{"compound": "ZrCoCu4", "space_group": "F-43m, No. 216", "method": "r2SCAN", "lattice parameter along the a axis [angstrom]": 6.829}
{"compound": "MgHgS2", "system": "(010) surface slab, about 9 Å thick (on the ordered crystal's own axes), with Zn for the outermost Hg", "method": "PBEsol+U", "VBM depth below vacuum [eV]": 6.08}
{"compound": "BaRhPdSb2", "space_group": "P4/nmm", "system": "(100) surface, 7.0 Å film", "method": "PBEsol", "surface energy γ [J m-2]": 0.86}
{"compound": "H6AlO4Br", "space_group": "C2/c, No. 15", "system": "Br-site Te (Te_Br), 1 in 4", "method": "r2SCAN", "total spin magnetic moment of the cell [μB]": 1, "highest spin moment of any atom [μB]": 0.398}